Computed values

1. monoclinic tritin tetroxide in No. 14, As(O) center (site 1 of 2), on 1 of 16 sublattice sites: optB88-vdW (remark: doubtful) net spin magnetization integrated over the cell 0.002 Bohr magnetons, highest spin magnetic moment among all atomic sites 0.001 Bohr magnetons
2. monoclinic Cu2HgSiS3Se(010) slab in No. 8, t_film = 3.9 Å: MS0 E_vac − E_CBM 4.3 eV
3. tetragonal HfCoSi(100) slab in No. 129, t_film = 9.2 Å: r2SCAN+rVV10 electronic density of states near the Fermi level (within about 0.2 eV) 0.634 states/eV per atom
4. monoclinic V5Se3S in No. 8: r2SCAN meta-GGA formation enthalpy -0.8 eV atom⁻¹
5. ScGaAl in P-6m2, W substituting for Sc, 1 in 12: r2SCAN meta-GGA (remark: doubtful) ΔE_sub 3.1 eV
6. tetragonal La5Ag4Al in No. 123: HSE06 hybrid DFT (remark: doubtful: it includes the strain energy of another functional's geometry) formation enthalpy -0.3 eV atom⁻¹
7. HfTiS4 in P21, (100) surface, 17.4 Å film: HSE06 hybrid DFT IP 6.6 eV
8. trigonal Pb2Sn4S3Se3 in No. 156, In(Sn) center (site 4 of 4), on 1 of 12 sublattice sites: r2SCAN meta-GGA calculated energy separation between the highest filled and lowest empty states 0.000 eV
9. cubic La4Si3 in No. 220, Ca(La) center, dopant: Ca, 12.5%: r2SCAN meta-GGA lattice parameter a 9.313 angstrom, mean distance between the dopant and its 9 nearest neighbours 3.372 angstrom, volume change per atom -1.076 %
10. tetragonal Ru5NiAl6 in No. 123: rVV10 electronic density of states near the Fermi level (within about 0.4 eV) 0.645 states/eV per atom
11. monoclinic Sr5N2S2(010) slab in No. 12, t_film = 7.3 Å: HSE06 hybrid DFT calculated minimum direct energy gap 1.361 eV
12. VSi2 in I4/mmm, neutral V-on-Si antisite, 27-atom cell: r2SCAN meta-GGA electronic density of states near the Fermi level (within about 0.4 eV) 0.453 states/eV per atom
13. tetragonal Sc5Au4In(101) slab in No. 123, t_film = 6.6 Å: PET-OMat-S (machine-learned potential) surface formation energy 1.2 J/m^2
14. PtTa2S6 in C2/m, sheet, 2 layers: HSE06+D3(BJ) calculated bandgap 0.0 eV
15. rhombohedral Hf3S2SeTe3 in No. 146: rVV10 volume 28 A^3/atom
16. orthorhombic Ga7P3As3Sb in No. 44, Si(As) center (site 2 of 3), on 1 of 6 sublattice sites: HSE06 hybrid DFT calculated largest energy gap near the Fermi level 1.103 eV, calculated energy separation between the highest filled and lowest empty states 0.000 eV
17. tetragonal Cu6TaNbSe8 in No. 119, P(Se) center (next to 3 Cu and 1 Ta), on 1 of 16 sublattice sites: BEEF-vdW (remark: doubtful: it includes the strain energy of another functional's geometry) ΔE_sub 1.4 eV
18. tetragonal Cs2SbOF5(100) slab in No. 107, t_film = 12.6 Å: HISS E_vac − E_CBM 1.9 eV
19. trigonal In2GaAl3As6 in No. 156, neutral V(Al) center (site 1 of 3), 36 atoms per supercell: HSE06 hybrid DFT (remark: doubtful) net spin magnetization integrated over the cell 1 Bohr magnetons
20. monoclinic Ca2Tl2S2BrCl in No. 6: rev-vdW-DF2 E_mix (ref. CaTlSCl and CaTlSBr, both R3m) 0.721 meV per atom
21. Sr6Rh2Ag in P-31m, (11-20) surface, 7.4 Å film: r2SCAN meta-GGA surface formation energy 0.5 J/m^2
22. U3As4 in I-43d, neutral U vacancy, 28-atom cell, As-rich: HSE06 hybrid DFT (remark: doubtful: it includes the strain energy of another functional's geometry) E_form 0.9 eV
23. Y3Ru2Zn in P4/mmm: HSE06 hybrid DFT calculated bandgap 0.0 eV
24. monoclinic Y7In2Se3 in No. 12: SevenNet-l3i5 (machine-learned potential) bulk modulus B0 53 GPa